Calculated properties

We ran LAK on r2SCAN geometries on an O atom (bonded to 2 In and 2 Zn; 2.91 Å from the defect) at an O vacancy (charge +2; the missing O was bonded to 1 In and 2 Zn; nearest metals Zn at 2.1 Å, Zn at 2.1 Å, In at 2.5 Å, In at 3.4 Å and Zn at 3.5 Å) in amorphous ternary oxide containing indium and zinc in a mole ratio of 1 to 1 (remark: such values missed their lab check; a learned potential made the glass) and found that its ¹⁷O quadrupole coupling constant (C_Q) is 1.95 MHz.
When an O atom (neighbours Ga at 1.89 Å (which has 5 O), Zn at 1.91 Å (4 O), Ga at 1.92 Å (5 O); 3.2 Å from the defect) at interstitial H (charge -1; as H on metal; nearest metals Ga at 1.6 Å, Zn at 1.8 Å, Ga at 3.0 Å, Ga at 3.1 Å and Ga at 3.2 Å) in amorphous ternary oxide containing gallium and zinc in a mole ratio of 2 to 1 is calculated with r2SCAN (remark: such values missed their lab check; a learned potential made the glass; usually not the lowest form at this charge; includes a lasting rearrangement of the glass), the ¹⁷O quadrupole coupling constant (C_Q) is 4.50 MHz and the EFG tensor asymmetry is 0.23.
We ran HSE06 on r2SCAN geometries on an O atom (bonded to 2 In, 1 Ga and 1 Zn; to 1 In, 1 Ga and 1 Zn without the defect; 3.89 Å from the defect) at interstitial H (charge -1; as H on metal; nearest metals Ga at 1.6 Å, Zn at 1.9 Å, Zn at 3.1 Å, In at 3.2 Å and In at 3.3 Å) in amorphous In-Ga-Zn-O (In:Ga:Zn = 2:1:3) (remark: such values missed their lab check; a learned potential made the glass; usually not the lowest form at this charge; includes a lasting rearrangement of the glass) and found that its ¹⁷O quadrupole coupling constant (C_Q) is 3.46 MHz.
We ran HSE06 on r2SCAN geometries on an O atom (bonded to 2 In and 2 Zn at 1.92 to 2.22 Å) in amorphous ternary oxide containing indium and zinc in a mole ratio of 1 to 2 (pristine, quenched model 3) (remark: such values missed their lab check; a learned potential made the glass) and found that its ¹⁷O quadrupole coupling constant (C_Q) is -1.55 MHz.
We ran r2SCAN on an O atom (bonded to 1 In and 3 Zn; 3.53 Å from the defect) at an O vacancy (charge 0; the missing O was bonded to 1 In and 3 Zn; nearest metals Zn at 1.5 Å, Zn at 1.5 Å, In at 2.1 Å, Zn at 2.5 Å and Zn at 3.0 Å) in amorphous In-Zn oxide (In:Zn = 1:3) (remark: such values missed their lab check; a learned potential made the glass; it may ionize in a larger cell) and found that its ¹⁷O quadrupole coupling constant (C_Q) is 3.84 MHz and its EFG tensor asymmetry is 0.58.
We ran LAK on r2SCAN geometries on an O atom (bonded to 4 In; 3.41 Å from the defect) at interstitial H (charge +1; as a hydroxyl; nearest metals In at 2.6 Å, Ga at 2.6 Å, Ga at 2.7 Å, In at 2.9 Å and In at 2.9 Å) in amorphous ternary oxide containing indium and gallium in a mole ratio of 3 to 1 (remark: such values missed their lab check; a learned potential made the glass) and found that its ¹⁷O quadrupole coupling constant (C_Q) is -1.85 MHz.
When an O atom (bonded to 2 In and 2 Ga; to 2 In and 1 Ga without the defect; 2.99 Å from the defect) at an O vacancy holding one H (charge -1; as H on metal; the missing O was bonded to 2 In and 2 Zn; nearest metals In at 1.7 Å, Zn at 1.9 Å, In at 2.1 Å, Zn at 2.4 Å and Ga at 3.4 Å) in amorphous InGaZnO4 (cooled at 3 K/ps) is calculated with LAK on r2SCAN geometries (remark: such values missed their lab check; a learned potential made the glass; it may ionize in a larger cell; metals trap two of the electrons, and in HSE06 such forms are almost never as stable as charge +1), the ¹⁷O quadrupole coupling constant (C_Q) is -3.45 MHz.
When an O atom (bonded to 2 Ga and 1 Zn; 3.35 Å from the defect) at an O vacancy (charge +2; the missing O was bonded to 1 In, 2 Ga and 1 Zn; nearest metals In at 2.2 Å, Ga at 2.3 Å, Ga at 2.3 Å, Zn at 2.4 Å and Ga at 3.2 Å) in amorphous In-Ga-Zn-O (In:Ga:Zn = 1:2:1) is calculated with LAK on r2SCAN geometries (remark: such values missed their lab check; a learned potential made the glass; includes a lasting rearrangement of the glass), the ¹⁷O quadrupole coupling constant (C_Q) is 4.47 MHz.